DFT results

decomposition of adsorbed RuO(acac) to adsorbed Ru(acac) and an adsorbed O atom on Ru(101̄5), acac: acetylacetonate by harmonic transition-state theory on r²SCAN+rVV10//rev-vdW-DF2 (remark: the same calculation in rev-vdW-DF2 missed its lab check on barriers) => log10 of the forward rate constant in s⁻¹ (200 °C) 5.8, log10 of the forward rate constant in s⁻¹ (300 °C) 7.1, log10 of the forward rate constant in s⁻¹ (400 °C) 8.0, log10 of the backward rate constant in s⁻¹ (300 °C, per site at unit coverages) 3.3